First-principles data

When Y₂NbIr₄Ge₃ (space group P4̄m2) is calculated with DFT (r2SCAN), the unscreened free-carrier plasma energy ħω_p is 2.41 eV, the lowest principal unscreened plasma frequency is 1.59 eV, the lowest plasmon energy is 17.83 eV, the fraction of incident sunlight absorbed by an opaque specimen is 52 %, the visible light transmittance of a 10 nm film is 28 % and the width of the energy range where the principal components of Re ε differ in sign is 0.00 eV.
We ran r2SCAN+rVV10 on Y₈As₃TeSe₄ (space group R3̄m) and found that its unscreened free-carrier plasma energy ħω_p is 3.83 eV, its lowest principal unscreened plasma frequency is 3.70 eV, its lowest plasmon energy is 1.88 eV, its width of the transparent window on the high-energy side of the plasmon is 0.00 eV, its fraction of incident sunlight absorbed by an opaque specimen is 51 % and its visible light transmittance of a 10 nm film is 76 %.
When V₂CoPtH (space group P4/mmm) is calculated with DFT (r2SCAN), the unscreened free-carrier plasma energy ħω_p is 4.52 eV, the lowest principal unscreened plasma frequency is 4.11 eV, the lowest plasmon energy is 13.69 eV, the fraction of incident sunlight absorbed by an opaque specimen is 36 %, the visible light transmittance of a 10 nm film is 12 % and the width of the energy range where the principal components of Re ε differ in sign is 0.00 eV.
We ran DFT (r2SCAN) on YScCu₂ (space group P4/mmm) and found that its unscreened free-carrier plasma energy ħω_p is 4.84 eV, its lowest principal unscreened plasma frequency is 4.04 eV, its lowest plasmon energy is 12.45 eV, its plasmonic quality factor −ε_1/ε_2 at 633 nm is 0.19, its fraction of incident sunlight absorbed by an opaque specimen is 39 % and its visible light transmittance of a 10 nm film is 45 %.
We ran DFT (r2SCAN) on Y₆AuSe₂S₃ (space group C2/m) and found that its unscreened free-carrier plasma energy ħω_p is 2.44 eV, its lowest principal unscreened plasma frequency is 2.10 eV, its lowest plasmon energy is 16.57 eV, its plasmonic quality factor −ε_1/ε_2 at 633 nm is 0.55, its fraction of incident sunlight absorbed by an opaque specimen is 46 % and its visible light transmittance of a 10 nm film is 46 %.
When HfTiGa₂ (space group P4/mmm) is calculated with DFT (r2SCAN), the unscreened free-carrier plasma energy ħω_p is 4.71 eV, the lowest plasmon energy is 17.24 eV, the fraction of incident sunlight absorbed by an opaque specimen is 45 %, the visible light transmittance of a 10 nm film is 28 % and the absorptive part ε_2 of the interband dielectric function averaged from 800 to 2500 nm is 26.
When Zr₂CuSi₄ (space group Cmcm) is calculated with DFT (r2SCAN), the unscreened free-carrier plasma energy ħω_p is 3.36 eV, the lowest principal unscreened plasma frequency is 2.11 eV, the lowest plasmon energy is 18.38 eV, the fraction of incident sunlight absorbed by an opaque specimen is 45 %, the visible light transmittance of a 10 nm film is 20 % and the width of the energy range where the principal components of Re ε differ in sign is 0.00 eV.
When Fe₁₂As₅ (space group R32) is calculated with DFT (r2SCAN), the unscreened free-carrier plasma energy ħω_p is 1.61 eV, the lowest principal unscreened plasma frequency is 1.32 eV, the plasmonic quality factor −ε_1/ε_2 at 633 nm is 0.11, the fraction of incident sunlight absorbed by an opaque specimen is 41 %, the visible light transmittance of a 10 nm film is 24 % and the absorptive part ε_2 of the interband dielectric function averaged from 800 to 2500 nm is 49.
When Cu₂Au₂Si (space group Fmm2) is calculated with DFT (r2SCAN), the unscreened free-carrier plasma energy ħω_p is 3.85 eV, the lowest principal unscreened plasma frequency is 3.34 eV, the lowest plasmon energy is 13.03 eV, the fraction of incident sunlight absorbed by an opaque specimen is 42 %, the visible light transmittance of a 10 nm film is 17 % and the width of the energy range where the principal components of Re ε differ in sign is 0.00 eV.
When BaPdAuGe₂ (space group P4/nmm) is calculated with DFT (r2SCAN), the unscreened free-carrier plasma energy ħω_p is 4.69 eV, the lowest principal unscreened plasma frequency is 3.01 eV, the lowest plasmon energy is 12.00 eV, the plasmonic quality factor −ε_1/ε_2 at 633 nm is 0.54, the fraction of incident sunlight absorbed by an opaque specimen is 38 % and the visible light transmittance of a 10 nm film is 36 %.
We ran r2SCAN+U on LaMn₃Ti₄O₁₂ (space group Im3̄) and found that its unscreened free-carrier plasma energy ħω_p is 1.61 eV, its lowest plasmon energy is 0.92 eV, its width of the transparent window on the high-energy side of the plasmon is 0.85 eV, its fraction of incident sunlight absorbed by an opaque specimen is 81 %, its visible light transmittance of a 10 nm film is 77 % and its absorptive part ε_2 of the interband dielectric function averaged from 800 to 2500 nm is 2.5.
We ran DFT (r2SCAN) on Ca3Ag9Al2 (space group Immm) and found that its unscreened free-carrier plasma energy ħω_p is 4.65 eV, its lowest principal unscreened plasma frequency is 3.93 eV, its lowest plasmon energy is 8.39 eV, its plasmonic quality factor −ε_1/ε_2 at 633 nm is 1.5, its fraction of incident sunlight absorbed by an opaque specimen is 21 % and its visible light transmittance of a 10 nm film is 36 %.
When BaRhZn₂ (space group R3m) is calculated with DFT (r2SCAN), the unscreened free-carrier plasma energy ħω_p is 3.67 eV, the lowest principal unscreened plasma frequency is 2.19 eV, the lowest plasmon energy is 9.91 eV, the plasmonic quality factor −ε_1/ε_2 at 633 nm is 0.37, the fraction of incident sunlight absorbed by an opaque specimen is 40 % and the visible light transmittance of a 10 nm film is 32 %.
When Lu₂Pt (space group Pnma) is calculated with DFT (r2SCAN), the unscreened free-carrier plasma energy ħω_p is 2.49 eV, the lowest principal unscreened plasma frequency is 1.75 eV, the lowest plasmon energy is 13.88 eV, the fraction of incident sunlight absorbed by an opaque specimen is 48 %, the visible light transmittance of a 10 nm film is 28 % and the width of the energy range where the principal components of Re ε differ in sign is 0.00 eV.
When ZrAg₄ (space group I4/m) is calculated with DFT (r2SCAN), the unscreened free-carrier plasma energy ħω_p is 3.33 eV, the lowest principal unscreened plasma frequency is 2.83 eV, the lowest plasmon energy is 9.74 eV, the plasmonic quality factor −ε_1/ε_2 at 633 nm is 0.24, the fraction of incident sunlight absorbed by an opaque specimen is 43 % and the visible light transmittance of a 10 nm film is 27 %.
We ran DFT (r2SCAN) on RuIr₂ (space group I4/mmm) and found that its unscreened free-carrier plasma energy ħω_p is 9.26 eV, its lowest principal unscreened plasma frequency is 8.28 eV, its plasmonic quality factor −ε_1/ε_2 at 633 nm is 0.59, its fraction of incident sunlight absorbed by an opaque specimen is 21 %, its visible light transmittance of a 10 nm film is 8 % and its width of the energy range where the principal components of Re ε differ in sign is 0.00 eV.
When Sc₂MgPt₉ (space group P4/mmm) is calculated with DFT (r2SCAN), the unscreened free-carrier plasma energy ħω_p is 4.92 eV, the lowest principal unscreened plasma frequency is 4.36 eV, the lowest plasmon energy is 21.28 eV, the fraction of incident sunlight absorbed by an opaque specimen is 39 %, the visible light transmittance of a 10 nm film is 12 % and the width of the energy range where the principal components of Re ε differ in sign is 0.00 eV.
When Y₃Mg₂Zn₂ (space group C2/m) is calculated with DFT (r2SCAN), the unscreened free-carrier plasma energy ħω_p is 3.07 eV, the lowest principal unscreened plasma frequency is 2.78 eV, the lowest plasmon energy is 12.16 eV, the plasmonic quality factor −ε_1/ε_2 at 633 nm is 0.07, the fraction of incident sunlight absorbed by an opaque specimen is 45 % and the visible light transmittance of a 10 nm film is 29 %.
When Y₃Pd₂Zn₉ (space group Immm) is calculated with DFT (r2SCAN), the unscreened free-carrier plasma energy ħω_p is 3.62 eV, the lowest principal unscreened plasma frequency is 2.86 eV, the lowest plasmon energy is 13.27 eV, the plasmonic quality factor −ε_1/ε_2 at 633 nm is 0.80, the fraction of incident sunlight absorbed by an opaque specimen is 33 % and the visible light transmittance of a 10 nm film is 32 %.
We ran r2SCAN+U on MnRhO4 (space group I41md) and found that its unscreened free-carrier plasma energy ħω_p is 1.17 eV, its lowest principal unscreened plasma frequency is 0.92 eV, its lowest plasmon energy is 9.60 eV, its fraction of incident sunlight absorbed by an opaque specimen is 66 %, its visible light transmittance of a 10 nm film is 47 % and its width of the energy range where the principal components of Re ε differ in sign is 0.00 eV.
We ran DFT (r2SCAN) on Ta₂WRh (space group P4/mmm) and found that its unscreened free-carrier plasma energy ħω_p is 5.15 eV, its lowest principal unscreened plasma frequency is 4.97 eV, its lowest plasmon energy is 16.19 eV, its fraction of incident sunlight absorbed by an opaque specimen is 37 %, its visible light transmittance of a 10 nm film is 11 % and its width of the energy range where the principal components of Re ε differ in sign is 0.00 eV.
When Cu₆AgGa₆ (space group Immm) is calculated with DFT (r2SCAN), the unscreened free-carrier plasma energy ħω_p is 5.19 eV, the lowest principal unscreened plasma frequency is 4.77 eV, the lowest plasmon energy is 14.61 eV, the plasmonic quality factor −ε_1/ε_2 at 633 nm is 0.70, the fraction of incident sunlight absorbed by an opaque specimen is 26 % and the visible light transmittance of a 10 nm film is 16 %.
When ScRu2Sn2 (space group Pmmn) is calculated with DFT (r2SCAN), the unscreened free-carrier plasma energy ħω_p is 3.77 eV, the lowest principal unscreened plasma frequency is 2.86 eV, the lowest plasmon energy is 15.57 eV, the fraction of incident sunlight absorbed by an opaque specimen is 46 %, the visible light transmittance of a 10 nm film is 33 % and the width of the energy range where the principal components of Re ε differ in sign is 0.00 eV.
When MgNbPtCu (space group F4̄3m) is calculated with DFT (r2SCAN), the unscreened free-carrier plasma energy ħω_p is 1.53 eV, the lowest plasmon energy is 13.91 eV, the plasmonic quality factor −ε_1/ε_2 at 633 nm is 0.25, the fraction of incident sunlight absorbed by an opaque specimen is 41 %, the visible light transmittance of a 10 nm film is 26 % and the absorptive part ε_2 of the interband dielectric function averaged from 800 to 2500 nm is 43.